Calculated properties

At the optB88-vdW level, ZnCdAl2I8 [P1] (remark: doubtful) shows a hole effective mass m_h* harmonically averaged over directions of 3.267 m₀.